- GePd8 in I4/mmm, neutral Ge on the Pd site (GePd) (next to 2 Ge and 10 Pd), 27-atom supercell: HSE density of states within about 0.4 eV of the Fermi energy 0.617 states/eV per atom
- N4NbTiZr2 in P4mm, neutral vacant N site (VN) (next to 1 Ti and 5 Zr), 32-atom supercell: r2SCAN+SOC density of states within about 0.4 eV of the Fermi energy 0.396 states/eV per atom
- AlCaPdSi2 in I-4m2, neutral vacant Si site (VSi), 45-atom supercell: r²SCAN density of states within about 0.4 eV of the Fermi energy 0.238 states/eV per atom
- Ca2Au3Ga4Al in C222, In substituting for Ga (site 2 of 3), 1 in 12: r²SCAN density of states within about 0.4 eV of the Fermi energy 0.387 states/eV per atom
- Bi2PdSn6 in P31m, neutral native Bi interstitial (Bi_i), 27-atom supercell: optB88-vdW density of states within about 0.4 eV of the Fermi energy 0.475 states/eV per atom
- Ge5SiTa10 in F222: SCAN+rVV10 density of states within about 0.4 eV of the Fermi energy 0.364 states/eV per atom
- Al3Cu2 in P-3m1, Al-site Zn (ZnAl) (6-fold site), substitution level 1/18: HSE density of states within about 0.4 eV of the Fermi energy 0.218 states/eV per atom
- CuMg3RhY3Zn in P3, Y-site La (LaY), substitution level 1/9: GGA-PBEsol density of states within about 0.4 eV of the Fermi energy 0.773 states/eV per atom
- Au2BaGa2 in P4/nmm: BEEF-vdW density of states within about 0.4 eV of the Fermi energy 0.567 states/eV per atom
- CaCu2Mg2 in C2/m, neutral interstitial B atom (B_i), 45-atom supercell: DFT-LDA density of states within about 0.4 eV of the Fermi energy 0.450 states/eV per atom
- hcp Al, Pt substitutional (PtAl), substitution level 1/36: GGA-PBEsol (remark: doubtful) density of states within about 0.4 eV of the Fermi energy 0.380 states/eV per atom
- Hf4N7TiV2 in R3m, Hf-site Nb (Nb_Hf) (site 4 of 4), x_Nb = 8.33%: r²SCAN (remark: doubtful: the cells may differ in a second way, such as a distortion that only some of them made, so their differences needn't come from the stated change) density of states within about 0.4 eV of the Fermi energy 0.395 states/eV per atom, spin polarization P close to the Fermi level 21.05 %, total spin magnetic moment of the cell 7.418 μ_B, maximum site-projected spin moment 1.766 μ_B
- Al2Cu3Zn in Imma: HSE density of states within about 0.4 eV of the Fermi energy 0.135 states/eV per atom
- Au4Co4Hf3Ti5 in Cm: r²SCAN density of states within about 0.4 eV of the Fermi energy 0.709 states/eV per atom, alloy formation enthalpy from the P21/m parent compounds Hf2CoAu and Ti2CoAu 22.62 meV/atom
- VRh3 in P63/mmc, neutral Rh vacancy, 24-atom cell: HSE density of states within about 0.4 eV of the Fermi energy 0.577 states/eV per atom
- As2HfS2Zr in C2: HSE density of states within about 0.4 eV of the Fermi energy 0.128 states/eV per atom
- NbSn5 in Pmma: r2SCAN+SOC density of states within about 0.4 eV of the Fermi energy 0.432 states/eV per atom
- AlTi2Zn in P4/mmm, neutral interstitial C atom (C_i), 32-atom supercell: OFR2 (remark: doubtful: the average over energy may be far from the value at the Fermi level itself, and can even change the other way) density of states within about 0.4 eV of the Fermi energy 0.843 states/eV per atom
- Au in R-3m, neutral O interstitial, 27-atom cell: r²SCAN (remark: doubtful) density of states within about 0.4 eV of the Fermi energy 0.234 states/eV per atom
- Al3Hf2Rh in R-3m: HSE03 density of states within about 0.4 eV of the Fermi energy 0.588 states/eV per atom
- BaCo4P4Y in P4/mmm: DFT-LDA (remark: doubtful: the cells may be in different spin or electronic states, so their differences needn't come from the stated change) density of states within about 0.4 eV of the Fermi energy 0.769 states/eV per atom
- Co3FeMg2 in R-3m, Co-site Ni (NiCo), substitution level 1/12: HSE (remark: doubtful: the cell isn't fully relaxed) density of states within about 0.4 eV of the Fermi energy 0.262 states/eV per atom, spin polarization P close to the Fermi level 1.60 %, total spin magnetic moment of the cell 33.28 μ_B, maximum site-projected spin moment 3.365 μ_B
- As2PtRb4 in R-3m, As-site P (PAs), substitution level 1/8: rev-vdW-DF2 density of states within about 0.4 eV of the Fermi energy 0.674 states/eV per atom
- Zr5CuSb3 in P63/mcm, Li substituting for Cu, 1 in 4: GGA-PBEsol density of states within about 0.4 eV of the Fermi energy 0.617 states/eV per atom
- RuZn6 in Fm-3m: r2SCAN+SOC density of states within about 0.4 eV of the Fermi energy 0.331 states/eV per atom
- MgO4V2 in R3m, Mg-site Au (Au_Mg) (4-fold site), substitution level 1/4: WC density of states within about 0.4 eV of the Fermi energy 0.543 states/eV per atom, spin polarization P close to the Fermi level 93.12 %, total spin magnetic moment of the cell 15 μ_B, maximum site-projected spin moment 1.965 μ_B
- Ge2Nb in P3_212: GGA-PBEsol density of states within about 0.4 eV of the Fermi energy 0.356 states/eV per atom
- Co2Ga3V in P4/mmm, neutral vanadium on the Co site, 24-atom supercell: r²SCAN (remark: doubtful) density of states within about 0.4 eV of the Fermi energy 0.498 states/eV per atom, spin polarization P close to the Fermi level 5.09 %, total spin magnetic moment of the cell 7.19 μ_B, maximum site-projected spin moment 1.793 μ_B
- Ge3Sb2Se3Te3 in Cm, Ge-site In (InGe) (site 2 of 3), substitution level 1/9: r2SCAN+rVV10+SOC density of states within about 0.4 eV of the Fermi energy 0.274 states/eV per atom
- CoMoTiV in P4mm, Co-site Au (Au_Co), substitution level 1/8: EV93 density of states within about 0.4 eV of the Fermi energy 0.992 states/eV per atom
- GaIr2Ti in P4/mmm, Ti-site vanadium, substitution level 1/8: GGA-PBEsol density of states within about 0.4 eV of the Fermi energy 0.593 states/eV per atom, spin polarization P close to the Fermi level 16.85 %, total spin magnetic moment of the cell 1.429 μ_B, maximum site-projected spin moment 1.164 μ_B
- Ge2Nb2Ta in P4/mbm, Ge-site In (InGe), substitution level 1/12: GGA-PBEsol density of states within about 0.4 eV of the Fermi energy 0.536 states/eV per atom